crystal; system; functional; remark; result
aqueous cleavage of the Al-N bond of Al(OH)2(H2O)-NHAl(OH)2(H2O) (a cluster model of AlN) by NH2OH (by its O); pathway with the entering group first bound to the metal, at 1 M etchant with 3 more explicit waters; LC-ωPBE-D3(BJ)/SMD//B3LYP-D4; "this method missed its lab check; includes the metal's uptake of water; the metal may hold too few waters; forms with a further bridge, which can be much lower, were left out"; "G(reactant complex) − G(separated reactants) at 25 °C -23.3 kJ/mol; G(TS1) − G(separated reactants) for Al–O formation at 25 °C 18.8 kJ/mol; Gibbs free energy change from the separated reactants to the product complex at 25 °C -59.9 kJ/mol"
aqueous cleavage of the Si-C bond of SiH-CH2 at a corner of the cage Si4(CH2)6, whose other corners bear H (a cluster model of SiC) by acid hydrolysis with H3O⁺; 3 extra explicit H2O, [etchant] = 1 M, dissociative mechanism; r2SCAN-D4/SMD//B3LYP-D4; "this method missed its lab check; probably too high, as the hydronium must stay beside the bond"; "G(reactant complex) − G(separated reactants) at 25 °C 34.6 kJ/mol; ΔG_TS1 relative to infinitely separated reactants (transfer of 3 H), 25 °C 157.6 kJ/mol; G(INT1) − G(separated reactants) at 25 °C with the bond intact 155.6 kJ/mol; ΔG(INT2) vs. separated reactants (bond broken, site left vacant, 25 °C) 171.6 kJ/mol; Gibbs free energy change from the separated reactants to the product complex at 25 °C -33.5 kJ/mol"